| compound | symmetry | system | functional | remark | Fermi contact term for ⁶⁹Ga [MHz] | b(⁶⁹Ga) (axial hf term, A∥ = a + 2b) [MHz] |
|---|---|---|---|---|---|---|
| gallium arsenide (GaAs) | - | Ta_Ga, charge 0, spin 1, about Td symmetry, nucleus: Ga with 4 As at 2.45 to 2.46 Å, 4.04 Å from the atom with the most spin, mean of 12 alike | PBEsol on HSE06 geometries | the isotropic part lacks core polarization | 93.6 | 2.16 |
| β-Ga2O3 | C2/m | Al on Ga's site next to Li on Ga's site, charge -1, spin 1/2, on the Ga site with 4 O at a mean 1.84 Å and the Ga site with 6 O at a mean 2.00 Å, about C1 symmetry, nucleus: Ga with 6 O at 1.93 to 2.09 Å, 2.01 Å from the atom with the most spin | PBEsol on HSE06 geometries | the isotropic part lacks core polarization | -67.2 | -0.74 |
| wurtzite GaN | P63mc | Cd on Ga's site next to Mg on Ga's site, charge 0, spin 1, about Cs symmetry, nucleus: Ga with 4 N at 1.92 to 1.95 Å, 3.82 Å from the atom with the most spin, mean of 2 alike | hybrid DFT (HSE06) | the isotropic part lacks core polarization | -17.9 | 1.19 |